Computed values

Calculations on Ni3CoTa4Si4 (#25) with DFT (PBEsol) yield a formation energy of -0.30 eV atom⁻¹.

With DFT (r2SCAN), we obtain for Ga2GeTe (#43) (I-4 order) an average volume per atom of 26.5 Å^3/atom.

With DFT (r2SCAN), we obtain for orthorhombic NiTiSi (+2.4% shear strain between [010] and [001]) a mean nearest-neighbour distance of 2.371 angstrom, a minimum distance from Ti to its nearest neighbors of 2.564 angstrom and a d_max from Ti to its first coordination shell of 2.914 angstrom.

Calculations on ZnCuAgY3Li3 (#174) with PET-OMat-S (machine-learned potential) yield a formation energy of -0.16 eV atom⁻¹.

With DFT (r2SCAN), we obtain for VWO4 (#109) a calculated band gap of 0.00 eV.

Calculations on Cu9Ni (#8) (-3% uniaxial strain along [001]) with MEAM (force field) yield an average volume per atom of 11.6 Å^3/atom.

Calculations on AgH4C2N3Se2 (#14) (on the lattice of AgH4C2N3S2) with rVV10 yield an orientationally averaged effective hole mass (harmonic average) of 1.057 m_e.

Calculations on AuMn3Nb2 (#194) with hybrid DFT (HSE06) yield an electronic density of states near the Fermi level (within about 0.4 eV) of 0.590 states/eV per atom.

Calculations on Mn2HgC (R-3m) with PBEsol+SOC yield a net magnetic moment μ of 1.14 μ_B/atom.

Calculations on linzhiite (iron disilicide) with DFT (PBEsol) yield an electronic density of states near the Fermi level (within about 0.2 eV) of 0.392 states/eV per atom and a mean magnitude of the group velocity on the Fermi surface of 2.349 10⁵ m/s.

Calculations on CdSbO2F (#11) (-1% uniaxial strain along [010]) with HSEsol yield a calculated minimum vertical band gap of 3.048 eV.

With LDA (VWN), we obtain for cinnabar-type mercury(II) selenide a calculated band gap of 0.75 eV. Experiment gives HgSe (F-43m) a band gap of 0.0 eV (zero-gap material).

With LDA+U, we obtain for NiLaO3 (#127) a net magnetic moment μ of 0.20 μ_B/atom.

With DFT (PBEsol), we obtain for Al2TlMg2 (#10) a wavenumber of the lowest-lying optical phonon at the Brillouin zone centre (negative if imaginary) of 45.65 cm-1.

With DFT (PBEsol), we obtain for Cu2TlCsBr4 (#23) an orientationally averaged effective hole mass (harmonic average) of 2.371 m_e.

With DFT (PBEsol), we obtain for Y4Ce4Ba (#139) an electronic density of states near the Fermi level (within about 0.2 eV) of 2.490 states/eV per atom, a Voigt–Reuss–Hill shear modulus of 20.90 GPa, a Young's modulus (Voigt–Reuss–Hill average) of 52.03 GPa, a C11 of 73.68 GPa, a C12 of 1.25 GPa and a C13 of 26.71 GPa.